Calculated properties

LaB2C4 (Cc) by PBEsol → atomic volume 11.8 A^3/atom